Simulation summary

*IrO(CH2CHCHCH2) → *Ir(CH2CHCHCH2) + *O over Ir(211) by rev-vdW-DF2 (remark: the barrier may be far too high, as the path may not begin at the reactant's lowest pose) => d(Ir–O) at the transition state for the bond being cleaved 2.41 Å, TS imaginary mode frequency with a frozen slab (absolute value) 150 cm⁻¹, net Bader charge of the adsorbate at the transition state -0.72 e, zero-point energy correction to the forward activation energy -0.03 eV